Simulation summary

Within kinetic Monte Carlo on r2SCAN (VASP, hop ceiling: 10), O adsorbed on monolayer Ru on Pt(111) after exposure to 300 L of O2 at 450 K is found to have a Θ(O) of 0.81 ML.
Within kinetic Monte Carlo on r2SCAN (our DFT code, lattice side: 16, runs: 6), the ruthenium (0001) surface with adsorbed O from an O2 exposure of 4 × 10⁻⁶ Torr·s at 200 K is found to have a Θ(O) of 0.15 ML.